Simulation summary

With LAK on r²SCAN geometries, we obtain for Si3Ge (P-4m2) with Tl on 4.17% of the Si sites (1.5×10²¹ cm⁻³) (ordered alloy, periodic array of neutral dopants, site beside 2 Si and 2 Ge, at the undoped r2SCAN lattice, site symmetry mm2, no spin-orbit coupling) (remark: the same calculation in HSE06 missed its lab check; another form is close in energy, and other methods may prefer it; the band is ill-defined at some k-points; the mass is rough, as the band is strongly mixed) a hole optical effective mass of 0.403 m_0 and an unscreened plasma frequency of 2.27 eV.

Calculations on the gas-phase ion-pair formation e⁻ + PMe2(NiPr2) → PMe(NiPr2)⁺ + CH3⁻ + e⁻ with r²SCAN-D4//ωB97X-D3(BJ) (remark: not checked against measurements) yield a thermochemical reaction threshold ΔE(0 K) of 8.80 eV.

With r²SCAN, we obtain for an In atom (with a share of the trapped electrons; neighbours O at 2.13, 2.27, 2.31, 2.34 and 2.49 Å; nearest metal Zn at 2.78 Å; 1.79 Å from the defect) at an O vacancy with one H 2.3 Å away (charge -1; as H on metal; the missing O was bonded to 1 In and 2 Zn; the metals nearest to the vacant site are Zn at 1.5 Å, Zn at 1.6 Å, In at 1.8 Å, In at 3.0 Å and In at 3.7 Å) in amorphous indium zinc oxide with an atomic In:Zn ratio of 5:1 (remark: not checked against measurements; a learned potential made the glass; it may ionize in a larger cell; metals trap two of the electrons, and in HSE06 such forms are almost never as stable as charge +1; without the cell's charged background, about 0.2 eV higher per unit of positive charge; with the core hole its sign may differ) an In 1s XPS binding energy shift (initial-state approximation) referenced to the mean of all In sites in the defect-free film of 0.24 eV and a defect-induced initial-state shift in the In 1s binding energy of the same atom of 0.50 eV.

Calculations on the reaction Hf(Me2amd)* + F* + H(Me2amd)(g) → Hf(Me2amd)2* + HF(g) (Me2amd = N,N'-dimethylacetamidinate) at a top Hf atom (originally bonded to 6 F) on amorphous HfF₄ (1.39 nm² cell) with HSE06-D3(BJ)//r²SCAN+rVV10 (remark: not checked against measurements; a state may be metastable; one site of one small amorphous model) yield a ΔE_uptake of the ligand of 0.65 eV.

Calculations on the reaction O(surface) + F2(g) → 2 F(surface) + 1/2 O2(g) on rearranged form of bare monoclinic ZrO2(001), after replacing 11.2 O per nm² by 2 F each (1.07 nm² cell) with RPBE//r²SCAN+rVV10 (remark: not checked against measurements; a rebuilt layer, which a real surface needn't reach) yield a mean energy change of the reaction on going from zero to this coverage of -4.32 eV.

With r²SCAN+rVV10, we obtain for the Ir(111)/Pca2_1-Hf₀.₅Zr₀.₅O₂(111)/Ir(111) junction in short circuit (6 cation planes thick, ordered alloy, fcc Ir strained to fit the film, abrupt single-domain model, polarization counted from cubic fluorite, with 1/2 F added for each outermost cation at its top interface, polarized toward the top interface, planes counted from the interface that the polarization points away from) (remark: not checked against measurements) an out-of-plane polar displacement of cations relative to anions in cation layer 1 of 0.15 Å, an out-of-plane polar displacement of cations relative to anions in cation layer 2 of 0.20 Å, an out-of-plane polar displacement of cations relative to anions in cation layer 3 of 0.19 Å, an out-of-plane polar displacement of cations relative to anions in cation layer 4 of 0.20 Å, an out-of-plane polar displacement of cations relative to anions in cation layer 5 of 0.20 Å and an out-of-plane polar displacement of cations relative to anions in cation layer 6 of 0.10 Å.

Calculations on initially adsorbate-free p(2×2) buckled-dimer Si₀.₅Ge₀.₅(100), bearing 13.1 adsorbed H atoms per nm² (1.23 nm² cell) with r²SCAN+rVV10 (remark: a rebuilt layer, which a real surface needn't reach; from a provisional projection; one random arrangement of the alloy) yield a mean ICOHP of the intact back bonds to Ge, Si before the modification (surface Ge bonded to 1 H of the added atoms) of -4.79 eV and a mean ICOHP of the intact back bonds to Ge, Si after the modification (surface Ge bonded to 1 H of the added atoms) of -5.35 eV.

With harmonic transition-state theory on RPBE//rev-vdW-DF2, we obtain for the reaction Ni(EtCp)2* → Ni(EtCp)* + (EtCp)* on Al/Ni-terminated NiAl(110) precovered with 12.2 Al per nm² (1.64 nm² cell) (remark: DFT didn't follow the whole path; may be too fast, as any rise to the separated fragments isn't counted) a log10(kf/s⁻¹) at 200 °C of 3.0, a log10(kf/s⁻¹) at 300 °C of 4.7, a log10(kf/s⁻¹) at 400 °C of 5.9 and a common logarithm of the reaction probability per molecule striking the surface from the gas at 300 °C of -14.7.

With RPBE, we obtain for a single F adatom on the Ni(100) surface a nearest Ni neighbor distance in the transition-state geometry of the most favorable hop of 2.00 Å, a vertical distance above the clean surface's outermost atom at the saddle of the minimum-barrier hop of 1.41 Å, a Bader charge at the saddle point of the lowest-barrier hop of -0.69 e and an absolute Hirshfeld spin moment of the adatom at the saddle point of the easiest hop of 0.07 μ_B.

With HSE06 on r²SCAN geometries, we obtain for an O atom (neighbours Ga at 1.82 Å (which has 4 O), Ga at 1.86 Å (3 O), Zn at 1.95 Å (3 O); 2.93 Å from the defect) at an O vacancy (charge 0; the missing O was bonded to 3 Ga; nearest metals Ga at 1.4 Å, Ga at 1.6 Å, Ga at 2.6 Å, Ga at 3.3 Å and Ga at 3.3 Å) in amorphous gallium zinc oxide with an atomic Ga:Zn ratio of 5:1 (remark: such values missed their lab check; a learned potential made the glass; includes a lasting rearrangement of the glass) a NQCC C_Q for ¹⁷O of 5.96 MHz and a η (EFG) of 0.38.

Calculations on interstitial H at the Σ9 (221)[1-10] symmetric tilt grain boundary in diamond-cubic Si (most stable site, charge 0, one solute atom per 1.33 nm²) with r²SCAN yield a solute-to-nearest-Si distance for the H solute of 1.57 Å, a net atomic charge of the H solute (Bader) of -0.57 e, a Hirshfeld magnetic moment of the H solute of 0.11 μ_B and a Voronoi polyhedral volume of the H solute atom of 17.9 Å³.

Calculations on an O atom (bonded to 3 Hf at 2.04 to 2.13 Å; 2.0 Å from the defect's centre; 3.5 Å into the amorphous HfO2 from the electrode's outer plane) at interstitial H (1.6 Å into the amorphous HfO2 from the electrode's outer plane) in a stack of metal-insulator-metal stack (amorphous HfO₂, TiN(001) electrodes) with PBEsol ΔSCF on r²SCAN geometries (remark: atoms' shifts narrowly missed their lab check; one small model of the interface; the stack has a lower, rebuilt form; includes a wider rearrangement of the stack; atoms move off their sites; the shift's zero is unsure by a few tenths of an eV) yield an O 1s core-level shift relative to the mean binding energy 3 to 5.5 Å from the metal in defect-free amorphous HfO₂ of -0.28 eV, an initial-state part of the O 1s XPS chemical shift, measured from the mean line position 3–5.5 Å away from the metal in amorphous HfO₂ with the defect absent of -0.27 eV and an O 1s final-state shift relative to the mean line of defect-free amorphous HfO₂ between 3 and 5.5 Å from the metal of -0.01 eV.

Calculations on an O atom (neighbours Zn at 2.01 Å (which has 4 O), In at 2.15 Å (6 O), In at 2.16 Å (6 O), In at 2.18 Å (5 O); 2.27 Å from the defect) at an O vacancy holding one H (charge +1; as H on metal; the missing O was bonded to 3 In and 1 Zn; nearest metals In at 2.0 Å, Zn at 2.0 Å, In at 2.3 Å, In at 2.4 Å and Ga at 3.2 Å) in amorphous indium gallium zinc oxide with an atomic ratio of In:Ga:Zn = 2:1:1 with r²SCAN ΔSCF (remark: not checked against measurements; a learned potential made the glass; without the cell's charged background, about 0.2 eV higher per unit of positive charge) yield an O 1s chemical shift in binding energy, referenced to the average of all O sites in the defect-free film of -0.28 eV.

Calculations on the complex formed by Ga on the As site and C on the As site in ZB gallium arsenide (charge +1, Cs symmetry, local vibrational mode: the highest of 3) with r²SCAN (remark: the structure may be metastable in r2SCAN; the ground state's spin is unsure) yield a KE(defect C)/KE(mode) of 0.93, a squared amplitude of the normalized mass-weighted eigenvector on a Ga atom 2.02 Å from the defect C of 0.04 and an angle between ⟨100⟩ and the displacement of the defect C atom of 27 °.

With r²SCAN+rVV10, we obtain for the band of the antisymmetric C-H stretch of CH3 bonded to N (2 modes per cell) at the reacting site after the step NMe2* → NMe* + CH3* (earlier: NMe2 is adsorbed alone) on bare Mo(110) (1.1 nm² cell) (remark: such values missed their lab check in r2SCAN+rVV10; the product may have lower forms) a harmonic frequency ω of the band's lowest-frequency mode of 3043 cm⁻¹ and a highest harmonic normal-mode frequency within the band of 3049 cm⁻¹.

Calculations on an O atom (bonded to 1 In and 2 Ga; 3.57 Å from the defect) at an O vacancy holding one H (charge +1; as H on metal; the missing O was bonded to 1 In and 2 Ga; nearest metals Ga at 1.7 Å, In at 2.2 Å, Ga at 2.8 Å, Ga at 3.0 Å and Ga at 3.3 Å) in amorphous indium gallium oxide with an atomic In:Ga ratio of 1:5 with HSE06 on r²SCAN geometries (remark: such values missed their lab check; a learned potential made the glass; includes a lasting rearrangement of the glass) yield a NQCC C_Q for ¹⁷O of 5.80 MHz.

With rev-vdW-DF2, we obtain for the elementary step SiCl₃* → SiCl₂* + Cl* on the Si termination of NiSi₂(111) at 7.8 nm⁻² O precoverage (1.15 nm² cell) (remark: the layer has a lower arrangement that the search missed; the surface itself rearranges; counts from the reactant's rearranged layer; the search may have missed a lower arrangement of the layer; may include a further rebuilding of the surface) a length of the breaking Si-Cl bond in the transition state of 2.48 Å, a rigid-slab imaginary frequency at the first-order saddle point, given as a positive number of 75 cm⁻¹, a net adsorbate charge at the transition state from Bader analysis of -0.30 e and a zero-point vibrational energy correction to the forward reaction barrier of -0.02 eV.

Calculations on aqueous [Zr(C10H14N2O8)(H2O)2]²⁺ (dodecahedral, singlet, ligand bound by 2 amine N and 4 carboxyl O, protonated at carboxyl O ×2; ligand, in any protonation state: ethylenediaminetetraacetate) with ωB97M-V/SMD//B3LYP-D4 with no outer waters yield a Zr IAO atomic charge of 1.74 e, an intrinsic atomic orbital charge on the ethylenediaminetetraacetate ligand of -0.18 e, a mean net charge per inner-sphere water molecule in the intrinsic atomic orbital basis of 0.22 e and an IAO charge on the most positive H of 0.455 e.

With PBEsol ΔSCF on r²SCAN+rVV10 geometries, we obtain for a Si atom (in Cl5Si2; bonded to 2 Cl and Si, and to Al of the surface) of reacted Si2Cl6 (split into Cl5Si2 (on Al) and Cl (on Al)) on clean Al(111) (coverage 0.91 per nm²) (remark: not checked against measurements; other products may be lower) a Si 2p3/2 CLS (reference: Si bonded to 3 Cl and Si in Si₂Cl₆ gas, adsorbate-free surface WF added) of -3.87 eV.

Calculations on the ligand transfer F* + HI → I* + HF, which hands I to a top Al atom (originally bonded to 6 F) on α-AlF₃(011̄2) at the hexacoordinated surface site (1.92 nm² cell) with rev-vdW-DF2//r²SCAN+rVV10 (remark: r2SCAN+rVV10 missed its lab check on barriers; a higher saddle may lie on the way; the barrier may be largely the molecule's release from another site) yield an activation barrier relative to the adsorbed state of 1.00 eV, a transition state energy with respect to the separated reactants of 0.30 eV, a reverse reaction barrier with the products still adsorbed of 1.18 eV and an overall activation barrier including product desorption (maximum energy increase from any state to a subsequent one) of 1.39 eV.

With RPBE on rescaled r²SCAN geometries, we obtain for cleavage fracture on (0001) planes in cadmium (P6₃/mmc) (cut between atomic planes 2.90 Å apart) (remark: not checked against measurements) a Griffith work of fracture after relaxation in a 1×1 in-plane cell (both fracture surfaces together) of 0.273 J/m², an unrelaxed cleavage energy (total for both faces) of 0.272 J/m² and a maximum traction under rigid separation (estimated at the r2SCAN peak-traction opening) of 2.03 GPa.

Calculations on the reaction Ru(chd)(CO)3* → Ru(chd)(CO)2* + CO* on Ru(10-15) precovered with 5.9 O per nm² (1.69 nm² cell, chd: 1,3-cyclohexadiene) with RPBE//rev-vdW-DF2 (remark: the layer rearranges into a higher form than its reference, and a lower one may exist; the search may have missed a lower arrangement of the layer; it binds differently on the clean surface; the top lies below the separated reactants or products) yield a ΔETS relative to the clean surface (gas-phase reference for both) of 1.49 eV.

Calculations on O on As's site next to O on As's site in zinc-blende AlAs (F-43m) (charge +2, C2v symmetry, local vibrational mode: the 9th highest of 10 found about its light atoms, in a phonon gap) with r²SCAN (remark: further local modes may be missing) yield a fraction of the mode's kinetic energy on one Al atom 1.90 Å from the defect O atom of 0.27, a KE(O)/KE(mode) for one of the defect's two O atoms of 0.07, a mode kinetic energy fraction on the second of the defect's two O atoms of 0.07, a fraction of the mode's kinetic energy on a nearby As atom of 0.04, a highest single-atom kinetic energy fraction of the mode among 4 Al neighbors at 1.94 Å from the defect O atom of 0.03 and a mode kinetic energy fraction on Al at 1.94 Å from the defect O atom (2nd highest value among 4 such neighbors) of 0.03.

With LAK on r²SCAN geometries, we obtain for substitutionally Cl-doped Zn₂SnO₄ (P₄₁₂₂) (3.12% of O sites, 1.5×10²¹ cm⁻³) (periodic array of neutral dopants, site beside 3 Zn and 1 Sn, at the undoped r2SCAN lattice, site symmetry 1, no spin-orbit coupling) (remark: not checked against measurements) a shift of the lowest VBM sublevel (doped − undoped) of -0.145 eV, a spectral weight in the lowest-energy level arising from valence band edge splitting of 17 %, a doping shift ΔEv of the second-lowest-energy component of the split VB edge of -0.061 eV, a spectral weight of the second-lowest VBM-derived level of 38 %, a shift upon doping of the third-lowest split VB-edge level of 0.019 eV and a spectral weight of the third-lowest level of the split top of the valence band of 33 %.

With r²SCAN, we obtain for TiO2 (P42/mnm) (rutile-type structure, in tension along [100], other stresses relaxed) (remark: past the first instability in r2SCAN) a volume strain εV in tension at ε = 2.5% of 0.6 %, a volume strain εV in tension at ε = 5% of 1.2 %, a volume strain εV in tension at ε = 7.5% of 1.9 %, a volume strain εV in tension at ε = 10% of 2.7 %, a volume strain εV in tension at ε = 12.5% of 3.6 % and a volume strain εV in tension at ε = 15% of 4.6 %.

Calculations on CF₂ on Ge(100)-(2×1) bearing a SH–H pair on every dimer in the same-side (non-alternating) arrangement along the row (coverage 0.78 per nm², intact) with RPBE-D3//r²SCAN+rVV10 (remark: not checked against measurements; at best metastable, as a reacted form is lower in r2SCAN+rVV10) yield an adsorption energy E_ads (negative = exothermic) of -0.17 eV.

With r²SCAN, we obtain for an O atom (bonded to 2 In, 1 Ga and 1 Zn; 2.74 Å from the defect) at interstitial H (charge -1; as H on metal; nearest metals Ga at 1.8 Å, In at 1.9 Å, Ga at 2.6 Å, In at 2.8 Å and Zn at 3.5 Å) in amorphous InGaZnO4 (cooled at 3 K/ps) (remark: such values missed their lab check; a learned potential made the glass; usually not the lowest form at this charge; includes a lasting rearrangement of the glass) a NQCC C_Q for ¹⁷O of -2.54 MHz and a η (EFG) of 0.80.

With r²SCAN on r²SCAN+rVV10 geometries, we obtain for a surface Co atom (bonded to 9 Co, and to N of the adsorbate; 0.2 Å above the adsorbate-free surface's top heavy atom; one of 2 alike) beside intact adsorbed benzotriazole on clean Co(0001) (coverage 1.19 per nm²) a ground-state QTAIM charge of Co of 0.15 e, a Co Bader charge (core-hole state, incl. hole charge) of 0.03 e, a site-resolved Co spin moment in the electronic ground state of 1.85 μ_B and a site-resolved Co spin moment after core-hole creation of 0.53 μ_B.

With GGA-PBEsol, we obtain for the polar Pca2₁ phase of Hf₀.₅Zr₀.₅O₂ with 3.12 cat.% Zn and 3.12 cat.% W (stress-free, one quasi-random Hf15Zr15ZnWO64 cell, lowest unconstrained path found for polarization reversal in 32 formula units) (remark: not checked against measurements) a ferroelectric switching barrier of 38.0 meV per formula unit.

With r²SCAN+rVV10, we obtain for the band of the symmetric Ga-O stretch of OH bonded to Ga (mixed with the Ga-O stretch of O bonded to Ga and Si; one mode per cell) at the reacting site before the step Ga-O-H* + HfCl4 → Ga-O-HfCl3* + HCl (earlier: GaMe3 binds at O-H and loses Me as CH4, then H2O replaces the grafted group's Me with OH, releasing CH4 (twice)) on α-cristobalite SiO2(101) with 4.9 single silanols per nm² (1.6 nm² cell) (remark: not checked against measurements; less sure, as it couples to atoms that were held) an infrared band strength per cell for out-of-plane polarisation of 5.4 km/mol.

Calculations on Ir on Al's site in Ga3AlP4 (P-43m) (an ordered alloy) with DD-RSH-CAM (remark: a lower state may be missing; a charge may not be stable) yield a ZPL position for electron capture by a center of charge +1 of 1.28 eV, a relaxation energy for electron capture in charge state +1 of 0.23 eV, a mean phonon energy ħω for electron capture at q = +1 of 28 meV, a S (Huang–Rhys, lower bound) for e⁻ capture at q = +1 of 8.3, a classical nonradiative multiphonon (NMP) barrier for electron capture in charge state +1 of 1.19 eV and a peak photon energy emitted if electron capture by the +1 charge state is radiative of 1.05 eV.

With rev-vdW-DF2, we obtain for the Langmuir-Hinshelwood step hfac* + CH₃OH* → Hhfac* + CH₃O* on Rh(100) (Hhfac: hexafluoroacetylacetone (enol), hfac: hexafluoroacetylacetonate) (remark: not checked against measurements) an energy change of the surface reaction, each species adsorbed on its own of -0.37 eV.